Computed values

When the reaction MoCl5 → MoCl4* + Cl* at a full inhibitor layer of aniline (bound by aniline → C6H6N* + ½ H2; 1.9 per nm²) on bare Ru(0001) (1.57 nm² cell, gas at 10 Pa) is calculated with transition-state theory on rev-vdW-DF2//r2SCAN+rVV10 (remark: not checked against measurements; an unconfirmed saddle; the inhibitors move aside, over an unknown barrier; with estimated vibrations), the log10 of the reaction probability per collision (400 °C) is 0.0. When the reaction [C4H11O3Si]* + Ru(tmm)(CO)3 → [C4H11O3Si]Ru(tmm)(CO)2* + CO (Ru(tmm)(CO)3 = tricarbonyl(trimethylenemethane)ruthenium) at a full inhibitor layer of butyltrihydroxysilane (bound by Si(nBu)(OH)3 → SiC4H11O3* + ½ H2; 5.6 per nm²) on clean TiN(100) (1.78 nm² cell, gas at 10 Pa) is calculated with transition-state theory on optB88-vdW//r2SCAN+rVV10 (remark: not checked against measurements; from a constrained structure, not a true saddle; with estimated vibrations), the log10 of the reaction probability per collision (250 °C) is -81.8.